DFT results

| Compound | Symmetry | System | experiment | Method | Remark | Calculated band gap [eV] |
|---|---|---|---|---|---|---|
| SrMgPt2Sn (100) | I-4m2, no. 119 | thickness t = 6.5 Å | - | DFT (r2SCAN) | - | 0.00 |
| Pd2Ge3 (001) | Pnma, no. 62 | thickness t = 6.3 Å | - | hybrid DFT (HSE06) | - | 0.00 |
| ScZr4N4 | I4/m | (001) surface, 6.8 Å film | - | hybrid DFT (HSE06) | - | 0.00 |
| Ti3In | Fm-3m | (110) surface, 6.9 Å film | - | DFT (r2SCAN) | - | 0.00 |
| orthorhombic TlO4Cl | Pnma | (001) surface, 11.2 Å film | - | HSEsol+SOC | - | 5.87 |
| ordered Rb0.2Na0.8I (010) | C2/m, no. 12 | thickness t = 4.6 Å | - | hybrid DFT (HSE06) | - | 4.50 |
| TaWC2 | - | (11-20) film, about 7 Å thick, with Ti for the outermost Ta | - | hybrid DFT (HSE06) | - | 0.00 |
| Hf2TaSSe5 | Cm, no. 8 | atomically thin sheet, 2 monolayers | - | BEEF-vdW | - | 0.00 |
| Y2Au2Pb | P42/mnm, no. 136 | - | - | hybrid DFT (HSE06) | - | 0.00 |
| IrZn2Ge (0001) | P63/mmc, no. 194 | thickness t = 8.2 Å | - | r2SCAN+rVV10 | - | 0.00 |
| In2AlNP2 | Imm2 | (010) surface, 9.8 Å film | - | hybrid DFT (HSE06) | - | 0.80 |
| PuRh3 (111) | Pm-3m, no. 221 | thickness t = 9.1 Å | bulk PuRh3 (AuCu3 type, Pm-3m): band gap 0 eV (metallic, no gap) | DFT (LDA) | - | 0.00 |
| La5NiTe2 (010) | Pbam, no. 55 | thickness t = 12.5 Å | - | DFT-PBEsol | - | 0.00 |
| Sr2CaMg3 | P4/mmm | (110) surface, 11.5 Å film | - | HSEsol | - | 0.00 |
| Mg5La6Ag (100) | Cmmm, no. 65 | thickness t = 8.2 Å | - | hybrid DFT (HSE06) | - | 0.00 |
| ordered CdGeP0.5As1.5 | C2, no. 5 | - | - | evGW@r2SCAN | - | 0.75 |
| V2GaC | P63/mmc | (10-10) surface, 5.0 Å film | - | hybrid DFT (HSE06) | - | 0.00 |
| CaTi2Ga4 (100) | I4/mmm, no. 139 | thickness t = 3.4 Å | - | DFT (r2SCAN) | - | 0.00 |
| ZrMoGe (001) | Pnma, no. 62 | thickness t = 4.1 Å | - | hybrid DFT (HSE06) | - | 0.00 |
| Cs4IrO4 | C2/m, no. 12 | - | - | DFT (LDA) | doubtful: the gap is so narrow that the bands may be crossed or inverted | 0.04 |
| RbGaH | C2/m, no. 12 | - | - | SOGGA | - | 0.00 |
| Ag2SiTe3 (010) | Imm2, no. 44 | thickness t = 12.9 Å | - | SCAN | - | 0.00 |
| LuAu3 (100) | Pmmn, no. 59 | thickness t = 9.8 Å | - | r2SCAN+rVV10 | - | 0.00 |
| Sc2RuCo | Fm-3m | (110) surface, 11.0 Å film | - | HSE12s | - | 0.00 |